compound, case, method, remark, result
H interstitial near the interface between Al2O3 and In-terminated InAs(001), "2.0 Å into the InAs from interface 2, the lower cation-terminated (001) face of InAs against Al2O3, bonded to 1 As at charge +1, bonded to 1 In at charge -1", HSE06, one site in one model; one charge is only metastable; this method missed its lab check; includes rebonding, "optical (vertical) defect level for charge -1 → 0, referenced to the valence band edge of InAs -0.24 eV; reorganization energy in the final charge state, q = -1 → 0 0.70 eV; mass-weighted structural difference between the equilibrium geometries in charge states 0 and -1 9.9 amu^½ Å"
arsenic vacancy near the interface between HfO2 and In-terminated InAs(001), "1.9 Å into the InAs from interface 1, the upper cation-terminated (001) face of InAs against HfO2, at a site bonded to 4 In", HSE06, one site in one model; one charge is only metastable; includes a wider rearrangement of the stack; not converged with the cell's size; this method missed its lab check; includes rebonding, "optical (vertical) defect level for charge -2 → -3, referenced to the valence band edge of InAs 1.34 eV; reorganization energy in the final charge state, q = -2 → -3 0.41 eV; optical (vertical) defect level for charge -3 → -2, referenced to the valence band edge of InAs 0.56 eV; reorganization energy in the final charge state, q = -3 → -2 0.37 eV; mass-weighted structural difference between the equilibrium geometries in charge states -2 and -3 6.4 amu^½ Å"